When holes in MgTa2N4 [Cmcm] is calculated with HSE06+SOC, the absolute Seebeck coefficient S(T = 600 K) at doping level N = 1e+18 cm⁻³ is 504 uV/K, the absolute Seebeck coefficient S(T = 600 K) at doping level N = 1e+19 cm⁻³ is 311 uV/K, the absolute Seebeck coefficient S(T = 600 K) at doping level N = 1e+20 cm⁻³ is 160 uV/K and the absolute Seebeck coefficient S(T = 600 K) at doping level N = 1e+21 cm⁻³ is 103 uV/K.
We ran HSE06+SOC on electrons in PbSe2 [I4/mcm] and found that its absolute Seebeck coefficient S(T = 600 K) at doping level N = 1e+18 cm⁻³ is -54 uV/K, its absolute Seebeck coefficient S(T = 600 K) at doping level N = 1e+19 cm⁻³ is -79 uV/K and its absolute Seebeck coefficient S(T = 600 K) at doping level N = 1e+20 cm⁻³ is -84 uV/K.
We ran r²SCAN+SOC on electrons in Sr<sub>3</sub>SbBO<sub>3</sub> [P6<sub>3</sub>/mmc] and found that its absolute Seebeck coefficient S(T = 600 K) at doping level N = 1e+18 cm⁻³ is -683 uV/K, its absolute Seebeck coefficient S(T = 600 K) at doping level N = 1e+19 cm⁻³ is -485 uV/K, its absolute Seebeck coefficient S(T = 600 K) at doping level N = 1e+20 cm⁻³ is -291 uV/K and its absolute Seebeck coefficient S(T = 600 K) at doping level N = 1e+21 cm⁻³ is -126 uV/K.
We ran r²SCAN+SOC on electrons in ordered AgIn<sub>0.5</sub>Ga<sub>0.5</sub>O<sub>2</sub> [P-3m1] (remark: The undoped crystal's own electrons and holes change the coefficient by 10 μV/K or more up to 10¹⁸ per cm³ at 900 K, and the second set's often at heavier doping and lower temperature too. Those values hang on the gap, and on giving electrons and holes the same relaxation time. r2SCAN usually makes a gap too narrow. HSE06 gives these bands a gap of 1.74 eV) and found that its absolute Seebeck coefficient S(T = 600 K) at doping level N = 1e+18 cm⁻³ is -442 uV/K, its absolute Seebeck coefficient S(T = 600 K) at doping level N = 1e+19 cm⁻³ is -250 uV/K and its absolute Seebeck coefficient S(T = 600 K) at doping level N = 1e+20 cm⁻³ is -94 uV/K.